First-principles data

| compound | symmetry | case | theory | remark | result |
|---|---|---|---|---|---|
| orthorhombic InAl₂N₃ | Imm2 | - | PBEsol | - | computed smallest direct gap 1.790 eV |
| rhombohedral NaAg₃ZrSeS₃ | R3m | - | GAM | - | formation energy -0.59 eV per atom |
| hexagonal Mg₁₄SiSb | P6̄m2 | neutral Mg vacancy (VMg) (next to 12 Mg), 32-atom cell, from the pure elements | SevenNet-0 (machine-learned potential) | - | formation energy 0.58 eV |
| (001) tetragonal K₂NaNbSe₄ surface | I4̄2m | 10.9 Å film | r2SCAN | - | surface energy 0.29 J/m² |
| tetragonal LiAgAl₂S₄ | I4̄ | substitutional P on the S site (PS), 1 in 16 | PBEsol | - | net spin moment of the cell 1 μB; largest spin moment on one atom 0.313 μB |
| orthorhombic Ca₄MgS₅ | Immm | - | r2SCAN | - | formation energy -2.27 eV per atom |
| cubic MgNi₂ | Fd3̄m | substitutional Ag on the Ni site (AgNi), 1 in 16 | HSEsol | - | density of states within about 0.4 eV of the Fermi level 0.599 states/eV per atom |
| orthorhombic potassium permanganate | Pnma | - | HSE06 | - | computed band gap 3.54 eV |
| (110) orthorhombic Ru₂AgCu₃ surface | Amm2 | 4.4 Å film | MS1 | doubtful: it includes the strain energy of another functional's geometry | surface energy 1.32 J/m² |
| rhombohedral Cu₂MoCl₆ | R3̄ | - | r2SCAN+D3(BJ) | - | net magnetic moment 0.22 μB per atom |
| monoclinic Hf₃CoSi₃ | C2/m | - | r2SCAN | doubtful: the average over energy may be far from the value at the Fermi level itself, and can even change the other way | density of states within about 0.4 eV of the Fermi level 0.468 states/eV per atom |
| orthorhombic W₃GeSi₅ | Fmm2 | - | r2SCAN+rVV10 | doubtful: it includes the strain energy of another functional's geometry | formation energy -0.25 eV per atom |